BiSb3Te6 [#160], uniaxially strained by +1.2% along [1-100] | PET-MAD-S 1.6+D3(BJ) (machine-learned potential) | volume: 34 A^3/atom